## InGaZnO$_{4}$ in a low-density amorphous state at 4.75 g/cm³, In atom (bonded to 5 O; 3.84 Å from the defect) at an O vacancy (charge 0; the missing O was bonded to 2 In and 1 Ga; nearest metals Ga at 1.9 Å, In at 1.9 Å, In at 2.4 Å, Zn at 3.3 Å and Zn at 3.4 Å)
HSE06 on r2SCAN geometries results
remark: such values missed their lab check, which had only other elements; a learned potential made the glass; the structure isn't a minimum in HSE06; the sign means little, as η is near 1
nuclear quadrupole interaction constant C_Q(¹¹⁵In): 271 MHz

## the reaction Ta(N(CH3)2)2(NH2)* → Ta(HN(CH3)2)(N(CH3)2)(NH)* on N-terminated ε-TaN(10-11)
r2SCAN+rVV10//rev-vdW-DF2 results
remark: this method puts whole depositions too far uphill
Δ$_{r}$E for separately adsorbed species: -0.21 eV

## amorphous 1:3:2 indium-gallium-zinc oxide, Ga atom (with a share of the trapped electrons; neighbours O at 1.88, 1.91 and 1.91 Å; nearest metal In at 2.60 Å; 4.47 Å from the defect) at interstitial H (charge -1; as a hydroxyl; nearest metals Zn at 2.4 Å, In at 2.7 Å, Ga at 2.7 Å, Zn at 2.7 Å and In at 2.8 Å)
LAK on r2SCAN geometries results
remark: such values missed their lab check; a learned potential made the glass; metals trap two of the electrons, and in HSE06 such forms are almost never as stable as charge +1; includes a lasting rearrangement of the glass
quadrupole interaction constant C_Q of the ⁷¹Ga nucleus: -14.2 MHz
EFG asymmetry parameter η: 0.53

## bare TiN(100), MoCl5 adsorbed on a full inhibitor layer of pyrrole (bound by pyrrole → C4H4N* + ½ H2; 3.9 per nm²), 1.78 nm² cell, gas at 10 Pa
transition-state theory on optB88-vdW//r2SCAN+rVV10 results
remark: not checked against measurements; with estimated vibrations
base-10 logarithm of the equilibrium fractional coverage of the intact adsorbate at 400 °C, without reactions: -1.1

## α-cristobalite SiO$_{2}$(101) with single silanols (one OH per surface Si) at 4.9 per nm², reaction O-WF5* + AlHMe2 → O-WHF4* + AlMe2F (ligand swap with a co-reactant; following O-H* + WF6 → O-WF5* + HF; the grafted W is bonded to one O of the surface), 1.63 nm² cell
transition-state theory on r2SCAN+rVV10 results
remark: not checked against measurements; the products lie above the transition state
decadic logarithm of the rate per available site in 1/s, from the gas phase over the barrier, at 1 Torr and 400 °C: 4.4
log10[k(100 °C)/s⁻¹], starting from the adsorbed state: 4.0
log10[k(200 °C)/s⁻¹], starting from the adsorbed state: 5.7
log10[k(300 °C)/s⁻¹], starting from the adsorbed state: 6.8
log10[k(400 °C)/s⁻¹], starting from the adsorbed state: 7.6

## tetragonal (P42/nmc) ZrO2, clamped to the polar phase's (111) plane at -1% biaxial strain, in its own lowest orientation
r2SCAN+rVV10 results
ECN(Zr): 6.7
mean bond length of zirconium atoms: 2.153 Å
ECN(O): 3.3
mean bond length of oxygen atoms: 2.153 Å

## Si(001)-(2×1):H with a single Ge atom directly beneath the reaction site, reaction PH3(g) + H* → PH2* + H2(g) (exchange with a surface group; the two bonds swap partners) at a surface Si atom, 2.36 nm² cell
r2SCAN+rVV10 results
d(P–Si) at the TS (bond formed): 2.32 Å
d(H–H) at the TS (bond formed): 1.28 Å
d(P–H) at the TS (bond cleaved): 1.53 Å
d(Si–H) at the TS (bond cleaved): 1.80 Å
lower bound on the imaginary frequency of the transition state: 1367 cm-1

## single W adatom on one pseudomorphic layer of Zn grown on Cu(111)
RPBE results
remark: the same calculation in r2SCAN+rVV10 missed its lab check on metal adatoms; the adatom is metastable, as it's lower once it enters or rearranges the surface; functionals disagree on its spin; the added element's arrangement is assumed
adsorption energy referenced to the isolated gas-phase atom (negative if bound): -3.227 eV

## amorphous indium gallium oxide (1:2 In:Ga) with one O replaced by F, at an O site originally bonded to Ga at 1.81 Å, Ga at 1.86 Å, In at 2.06 Å
r²SCAN results
remark: a learned potential made the glass; not checked against measurements; one site in one model
O vacancy filling energy relative to ½F$_{2}$ (q = 0 empty, q = +1 filled, E$_{F}$ at the CBM, negative if exothermic): -4.13 eV
O vacancy filling energy relative to ½F$_{2}$ (q = +2 empty, q = +1 filled, E$_{F}$ at the CBM, negative if exothermic): -4.71 eV

## hydrogenated amorphous silicon carbonitride (SiCN:H) with 21% H (modelled as Si46N32C26H28), reaction Si-N + HF → Si-F + H-N of one molecule with one Si-N bond, at one 1.79 Å bond picked for a low product, with the attacked Si bonded to 1 H and 3 N, and the leaving N to 3 Si at angles of 89° and 120° to the bond
PBE0-D3(BJ) on r2SCAN+rVV10 geometries results
remark: the glass is a bond-switching model; this glass's gap and easiest reactions may be those of defects
theoretical gamma-point energy gap of the simulation cell before exposure to the molecule: 3.19 eV
theoretical E$_{g}$(Γ) of the cell in the reactant complex: 3.21 eV
theoretical E$_{g}$(Γ) of the product cell: 3.31 eV

## C$_{6}$H$_{6}$ on W(110)
detailed balance with unit sticking on optB88-vdW//rev-vdW-DF2 results
remark: the same calculation in rev-vdW-DF2 missed its lab check on binding energies
log10(k$_{des}$/s⁻¹) at 200 °C: -7.8
log10(k$_{des}$/s⁻¹) at 300 °C: -3.5
log10(k$_{des}$/s⁻¹) at 400 °C: -0.6

## amorphous Ga2O3, Ga atom (bonded to 4 O at 1.81 to 1.90 Å), defect-free, quenched sample 3
LAK on r2SCAN geometries results
remark: such values missed their lab check; a learned potential made the glass
quadrupole interaction constant C_Q of the ⁷¹Ga nucleus: -21.7 MHz

## gaseous GaMe(iBu), name: isobutyl(methyl)gallium
ωB97M-V//ωB97X-D3(BJ) results
change in cation energy upon geometry optimization from the neutral structure: -1.15 eV
negative-ion energy change on relaxing from the neutral's geometry: -0.45 eV

## GeSi$_{3}$ (P$\bar{4}$m2, no. 115), $\mathrm{Co_{Si}}$, an ordered alloy, on the 1c site with 4 Si neighbours at a mean 2.36 Å
r2SCAN with HSE06 band edges results
remark: unreliable, as a larger cell changes the relaxation energy greatly; this method missed its lab check on levels
average phonon energy ⟨ħω⟩ for electron trapping at a defect of charge +1: 28 meV

## the reaction COH* → OH* + C* on Ni(111)
harmonic transition-state theory on RPBE//rev-vdW-DF2 results
log10(k$_{1}$/s⁻¹), forward step, T = 200 °C: -7.5
log10(k$_{1}$/s⁻¹), forward step, T = 300 °C: -4.0
log10(k$_{1}$/s⁻¹), forward step, T = 400 °C: -1.5
log10 k$_{b}$ (s⁻¹ per site, unit coverages) at 300 °C: 2.8

## OH-terminated amorphous TiO$_{2}$ (4.1 OH nm⁻²), reaction HfCpCl3 → Hf(C5H5)Cl2* + Cl* (HfCpCl3 = trichloro(cyclopentadienyl)hafnium), 1.46 nm² cell
HSE06-D3(BJ)//r2SCAN+rVV10 results
remark: r2SCAN+rVV10 missed its lab check on barriers; one patch of a glass that a learned potential made; the saddle may be that of another motion
E$_{a}$ from the adsorbed state: 0.36 eV
TS energy relative to separated reactants: -1.66 eV

## gas-phase dissociation MoCp(OH)⁺ → Mo(OH)⁺ + Cp
ωB97M-V//ωB97X-D3(BJ) results
remark: not checked against measurements
dissociation energy at 0 K: 5.31 eV

## step in which adsorbed CHCHC and adsorbed O react to give adsorbed CCHC and adsorbed OH on Rh(111)
rev-vdW-DF2 results
C-H separation at the saddle point for the dissociating bond: 1.43 Å
H-O separation at the saddle point for the nascent bond: 1.21 Å
magnitude of the TS imaginary frequency with the slab atoms held fixed: 1493 cm-1
transition-state net Bader charge of the adsorbate: -1.05 e
ZPE correction to E$_{a}$,fwd: -0.15 eV

## In-Zn-O in the amorphous phase (In:Zn at. ratio 1:3), O atom (bonded to 1 In and 3 Zn; 3.61 Å from the defect) at interstitial H (charge -1; as a hydroxyl; nearest metals Zn at 2.6 Å, In at 2.7 Å, In at 2.8 Å, Zn at 2.9 Å and Zn at 2.9 Å)
HSE06 on r2SCAN geometries results
remark: such values missed their lab check; a learned potential made the glass; it may ionize in a larger cell; metals trap two of the electrons, and in HSE06 such forms are almost never as stable as charge +1
C_Q(¹⁷O): -2.57 MHz

## e + RuClBr$_{3}$ → Cl + RuBr$_{3}$+ + 2e (dissociative ionization, gas phase)
PBE0-D3(BJ)//ωB97X-D3(BJ) results
remark: not checked against measurements; a ground state's spin is unsure
thermochemical threshold E$_{th}$(0 K): 11.58 eV

## pair of neutral Rb and Lu atoms in vacuum, lowest electronic state found, head-on collision, by centre-of-mass energy
scalar-relativistic r2SCAN results
remark: not checked against measurements
apsis of the collision at 1 eV: 2.539 Å
apsis of the collision at 3 eV: 2.217 Å
apsis of the collision at 10 eV: 1.840 Å
apsis of the collision at 30 eV: 1.511 Å
apsis of the collision at 100 eV: 1.188 Å
apsis of the collision at 300 eV: 0.928 Å

## SiH$_{2}$SiH$_{2}$_ads → 2 SiH$_{2}$_ads on IrSi(011) (Si-term., b < a < c)
optB88-vdW//rev-vdW-DF2 results
remark: the same calculation in rev-vdW-DF2 missed its lab check; an adsorbate has partly split; a pose with a barely broken bond is lower
transition-state energy relative to the adsorbed reactant: 0.54 eV

## hydroxylated α-Al2O3(0001), with 5.1 terminal OH and 5.1 bridging OH per nm², surface Al atom (bonded to 4 O; 1.7 Å below the surface's top heavy atom; one of 7 alike)
PBEsol ΔSCF on r2SCAN+rVV10 geometries results
remark: its calibration, in a metal, may not carry over
vacuum-referenced Al 2p3/2 core-level binding energy calibrated against one experimental peak: 79.21 eV

## gas-phase dissociation Co(CO)2(NO)(CNMe)⁺ → Co(CO)2(NO)⁺ + CNMe, CNMe: methyl isocyanide
ωB97M-V//ωB97X-D3(BJ) results
remark: not checked against measurements; far from the other functionals; spin-contaminated
dissociation energy at 0 K: 1.96 eV

## pair of neutral Mg and Rb atoms in vacuum, lowest electronic state found, relative to the separate atoms
scalar-relativistic LDA results
remark: not checked against measurements
interaction energy at a separation of 0.5 Å: 929.0 eV
interaction energy at a separation of 0.6 Å: 537.4 eV
interaction energy at a separation of 0.7 Å: 317.8 eV
interaction energy at a separation of 0.8 Å: 199.2 eV
interaction energy at a separation of 0.9 Å: 132.7 eV
interaction energy at a separation of 1 Å: 92.54 eV

## CH3C(O)CHCCHC adsorbate on Ir(111)
rev-vdW-DF2 results
remark: this method missed its lab check
E$_{form}$ (ref. CH$_{4}$(g), H$_{2}$O(g), H$_{2}$(g)): 5.58 eV

## cubic cadmium monosulfide (F$\bar{4}$3m, no. 216), $\mathrm{C_{i}}$
HSE results
remark: a lower state may be missing; a charge may not be stable; this method missed its lab check
(4+/3+) transition level above the valence band: 0.29 eV
(4+/3+) transition level below the conduction band: 1.81 eV

## hydroxylated monoclinic HfO2(-111), with 2.3 terminal OH and 2.3 bridging OH per nm², band of the bend of OH bonded to two Hf (the higher in wavenumber of 2 such; 2 modes per cell) at the reacting site before the step O-H* + HfCl4 → O-HfCl3* + HCl, 1.3 nm² cell
GGA-PBEsol results
remark: such values missed their lab check in r2SCAN+rVV10
intensity-weighted average harmonic wavenumber: 1138 cm-1

## GaN (gallium mononitride), $\mathrm{Re_{Ga}}$, net spin 2 μB at charge +2 and 1 μB at charge +1
DD-r2SCAN results
remark: such barriers missed their lab check, and real ones can be far lower
Marcus-theory energy barrier to electron capture, initial charge +2: 0.28 eV
classical activation energy for hole capture at charge +1, from the CC diagram: 1.35 eV
ΔE$_{b}$ for h⁺ capture (Marcus), initial charge state +1: 1.28 eV

## interstitially incorporated Li in amorphous Zr$_{2}$Al$_{2}$O$_{7}$, charge +1, mean over cells
r2SCAN+rVV10 on r2SCAN geometries results
remark: not checked against measurements; a learned potential made the glass
migration barrier over 10 Å from the lowest-energy site: 2.00 eV

## gas-phase reaction TiCl3 → TiCl2 + Cl
ωB97M-V//PBE0-D3(BJ) in PySCF results
Δ$_{r}$H(298 K): 420.7 kJ mol⁻¹

## amorphous Al2SiO5, one triplet O2 molecule, at one cell's lowest site, centred 2.49 Å from the nearest atom of the undisturbed glass, closest contact O to Al 2.22 Å
r2SCAN+rVV10 results
remark: not checked against measurements; a learned potential made the glass; the search can miss sites where the gas takes an electron or reacts
solution energy E$_{sol}$ (gas-phase reference, negative = bound): 0.00 eV
vibrational zero-point contribution to the solution energy E$_{sol}$: 0.05 eV